Calculated properties

gaseous MgI(NH2), name: amidoiodomagnesium / ωB97X-D3(BJ) / distance between the magnesium and iodine atoms: 2.516 Å / distance between the magnesium and nitrogen atoms: 1.879 Å / angle I-Mg-N: 180 °